Calculated properties

compound; space group; theory; result
tetragonal O₇Sr₃Zr₂; I4/mmm; HSE; "calculated least direct gap 5.03 eV; calculated band gap with spin-orbit coupling 4.75 eV"
Bi2MgTe4; R-3m; HSE; calculated least direct gap 0.99 eV
CdSc2O4; Fd-3m; r²SCAN+rVV10; calculated least direct gap 3.43 eV
olivine-type Mn₂S₄Si; -; HSE; calculated least direct gap 2.52 eV